DFT (r2SCAN) run on Ba2LaF6 (Immm) finished: root-mean-square displacement of Ba along one axis at 0 K = 0.038 Å, root-mean-square displacement of La along one axis at 0 K = 0.036 Å, root-mean-square displacement of F along one axis at 0 K = 0.067 Å
DFT (r2SCAN) run on D019 Co3Pt (P63/mmc) finished: root-mean-square displacement of Co along one axis at 0 K = 0.039 Å, root-mean-square displacement of Pt along one axis at 0 K = 0.028 Å
DFT (r2SCAN) run on Al1 Mo4 S8 (F-43m) finished: root-mean-square displacement of Al along one axis at 0 K = 0.048 Å, root-mean-square displacement of Mo along one axis at 0 K = 0.033 Å, root-mean-square displacement of S along one axis at 0 K = 0.046 Å
DFT (r2SCAN) run on Cr1 Mg1 S4 Y1 (Imma) finished: root-mean-square displacement of Y along one axis at 0 K = 0.042 Å, root-mean-square displacement of Mg along one axis at 0 K = 0.059 Å, root-mean-square displacement of Cr along one axis at 0 K = 0.044 Å, root-mean-square displacement of S along one axis at 0 K = 0.051 Å
r2SCAN+rVV10 run on ordered Mg0.5Zn0.5Te (Pmn2_1) finished: root-mean-square displacement of Mg along one axis at 0 K = 0.063 Å, root-mean-square displacement of Zn along one axis at 0 K = 0.052 Å, root-mean-square displacement of Te along one axis at 0 K = 0.043 Å
DFT (r2SCAN) run on barium rhenium hydride (BaReH9) (P6_3/mmc) finished: root-mean-square displacement of Ba along one axis at 0 K = 0.042 Å, root-mean-square displacement of Re along one axis at 0 K = 0.036 Å, root-mean-square displacement of H along one axis at 0 K = 0.151 Å
DFT (r2SCAN) run on In1 Ir1 O6 Sc1 (P-31c) finished: root-mean-square displacement of Sc along one axis at 0 K = 0.043 Å, root-mean-square displacement of In along one axis at 0 K = 0.033 Å, root-mean-square displacement of Ir along one axis at 0 K = 0.026 Å, root-mean-square displacement of O along one axis at 0 K = 0.054 Å
r2SCAN+rVV10 run on Mn1 Pt1 S4 (C2/m) finished: root-mean-square displacement of Mn along one axis at 0 K = 0.043 Å, root-mean-square displacement of Pt along one axis at 0 K = 0.029 Å, root-mean-square displacement of S along one axis at 0 K = 0.048 Å